Computed values

r2SCAN with HSE06 band edges gives a selenium vacancy (V_{Se}) in Mg6 S5 Se1 (space group C2/m, monoclinic) a zero phonon line (hole capture at charge +1) of 2.22 eV, a relaxation energy (hole capture at charge +1) of 0.88 eV, a mean phonon energy (hole capture at charge +1) of 35 meV, a lower bound on the Huang Rhys factor (hole capture at charge +1) of 25.3, a classical barrier to nonradiative capture (hole capture at charge +1) of 0.51 eV and an emission peak if radiative (hole capture at charge +1) of 1.34 eV.